DFT results

TiMoTaC<sub>3</sub> in #156, pressure: 16 GPa | MS2 | electronic DOS in a window of about ±0.2 eV centered on the Fermi energy: 0.371 states/eV per atom
Ta<sub>2</sub>W<sub>3</sub>Mo<sub>2</sub> in #166 | SCAN+rVV10 | electronic DOS in a window of about ±0.2 eV centered on the Fermi energy: 0.397 states/eV per atom
BaIrO2 in Cmcm | GGA-PBEsol | electronic DOS in a window of about ±0.2 eV centered on the Fermi energy: 0.392 states/eV per atom
Nb<sub>4</sub>Zn in #69 | r²SCAN | electronic DOS in a window of about ±0.2 eV centered on the Fermi energy: 0.869 states/eV per atom
RbHg<sub>4</sub>P<sub>3</sub> in #166 | r²SCAN | electronic DOS in a window of about ±0.2 eV centered on the Fermi energy: 0.120 states/eV per atom
Rh4NiCu5 in P3m1, -0.5% biaxial strain in the (0001) plane | GGA-PBEsol (remark: doubtful) | electronic DOS in a window of about ±0.2 eV centered on the Fermi energy: 1.016 states/eV per atom
ordered W<sub>0.5</sub>Mo<sub>0.5</sub>Pd<sub>2</sub> in #123 | r2SCAN+rVV10 | electronic DOS in a window of about ±0.2 eV centered on the Fermi energy: 0.720 states/eV per atom
Ca<sub>2</sub>MgHgAs<sub>4</sub> in #119, cell parameters taken from Ba<sub>2</sub>MgHgAs<sub>4</sub> | r²SCAN | electronic DOS in a window of about ±0.2 eV centered on the Fermi energy: 0.265 states/eV per atom